rhombohedral Cd₃InAlO₆ (R3m)
functional: r²SCAN
theoretical density: 6.36 g/cm³
E_compound − E_competing phases: 113 meV atom⁻¹
cohesive energy Ec: 4.14 eV per atom

monoclinic Zn₂Ge₂As₃P (C2)
functional: r²SCAN
theoretical density: 5.06 g/cm³
E_compound − E_competing phases: 3 meV atom⁻¹
cohesive energy Ec: 3.08 eV per atom

monoclinic ZnInGeAs₃ (Cm)
functional: r²SCAN+rVV10
theoretical density: 5.47 g/cm³
E_compound − E_competing phases: 26 meV atom⁻¹
cohesive energy Ec: 3.17 eV per atom
density of states at the Fermi level: 0.00 per eV per atom

hexagonal Nb₆GaC₄ (P6₃/mmc)
functional: r²SCAN
theoretical density: 7.73 g/cm³
E_compound − E_competing phases: 27 meV atom⁻¹
cohesive energy Ec: 7.17 eV per atom
density of states at the Fermi level: 0.50 per eV per atom

Mn3Co4Al (I4/mmm)
functional: r²SCAN
theoretical density: 7.79 g/cm³
E_compound − E_competing phases: 45 meV atom⁻¹
cohesive energy Ec: 4.25 eV per atom
density of states at the Fermi level: 0.52 per eV per atom

tetragonal K₂CdSnO₄ (I4̄)
functional: r²SCAN
theoretical density: 4.30 g/cm³
cohesive energy Ec: 3.78 eV per atom

orthorhombic ScInN₂ (Pmc2₁)
functional: r²SCAN
theoretical density: 5.22 g/cm³
E_compound − E_competing phases: 149 meV atom⁻¹
cohesive energy Ec: 4.99 eV per atom

tetragonal PdCu₈ (I4/mmm)
functional: r²SCAN
theoretical density: 9.57 g/cm³
E_compound − E_competing phases: 0 meV atom⁻¹
cohesive energy Ec: 3.96 eV per atom
density of states at the Fermi level: 0.27 per eV per atom

YTeSe (C2/m)
functional: r²SCAN+rVV10
theoretical density: 5.33 g/cm³
E_compound − E_competing phases: 70 meV atom⁻¹
cohesive energy Ec: 4.81 eV per atom

alumotantite (aluminum tantalate)
functional: r²SCAN
theoretical density: 7.52 g/cm³
E_compound − E_competing phases: -27 meV atom⁻¹
cohesive energy Ec: 7.03 eV per atom
observed: density = 7.47 g/cm³ (alumotantite)

triclinic Na₅Mn₃Sb₂O₁₀ (P1)
functional: r²SCAN+U
theoretical density: 4.72 g/cm³
E_compound − E_competing phases: 68 meV atom⁻¹

cubic NaScRh₂ (Fm3̄m)
functional: r²SCAN
theoretical density: 7.07 g/cm³
E_compound − E_competing phases: 318 meV atom⁻¹
cohesive energy Ec: 4.26 eV per atom
density of states at the Fermi level: 0.48 per eV per atom

tetragonal PbSnO₄ (I4̄)
functional: r²SCAN
theoretical density: 5.10 g/cm³
E_compound − E_competing phases: 433 meV atom⁻¹
cohesive energy Ec: 3.89 eV per atom

monoclinic Sr₂PtCu (P2₁/m)
functional: r²SCAN
theoretical density: 6.65 g/cm³
E_compound − E_competing phases: 2 meV atom⁻¹
cohesive energy Ec: 3.83 eV per atom
density of states at the Fermi level: 0.36 per eV per atom

spinel Yb₂MgS₄
functional: r²SCAN
theoretical density: 4.96 g/cm³
E_compound − E_competing phases: 57 meV atom⁻¹
cohesive energy Ec: 4.42 eV per atom

rhombohedral HfZr₄C₅ (R3̄m)
functional: r²SCAN
theoretical density: 7.73 g/cm³
E_compound − E_competing phases: 2 meV atom⁻¹
cohesive energy Ec: 7.74 eV per atom
density of states at the Fermi level: 0.13 per eV per atom